{"compound": "KBe4P3", "space_group": "P4/mmm", "method": "r2SCAN meta-GGA", "average Bader volume of K [Å³]": 20.2, "average Bader volume of Be [Å³]": 2.2, "average Bader volume of P [Å³]": 32.2}